Calculated properties

[PW91] MgZn2O3 in P6_3mc, at a pressure of 6 GPa: conduction-band effective mass = 0.23 mₑ
[r2SCAN meta-GGA] pseudobrookite MgTi2O5, ε_biax = -1% in the (100) plane (remark: doubtful): conduction-band effective mass = 1.88 mₑ
[DFT-LDA] Ge3SiO8 in C2, ε_biax = +2% in the (001) plane: conduction-band effective mass = 0.48 mₑ
[DFT (PBEsol)] K5AgSe3 in P-62m: conduction-band effective mass = 0.26 mₑ
[DFT (PBE)] Al3AsSb2 in P3m1: conduction-band effective mass = 0.09 mₑ
[DFT (PBE)] Hf3Zr3N4O6 in Cm, +2.25% shear deformation between [001] and [100]: conduction-band effective mass = 1.07 mₑ
[DFT (PBEsol)] YInN2 in P3m1: conduction-band effective mass = 0.11 mₑ
[DFT-LDA] LiBiO2 in P4mm: conduction-band effective mass = 0.65 mₑ
[DFT (PBEsol)] Sc2BAl3N6 in Cm: conduction-band effective mass = 1.78 mₑ
[DFT (PBE)] GeZr2O6 in C2: conduction-band effective mass = 0.70 mₑ
[rev-vdW-DF2] SnGeS4 in P-3m1, +2.25% shear deformation between [11-20] and [0001] (remark: doubtful): conduction-band effective mass = 0.38 mₑ
[PBE+D3(BJ)] WSSe in P-6m2, ε_biax = -1% in the (0001) plane: conduction-band effective mass = 0.44 mₑ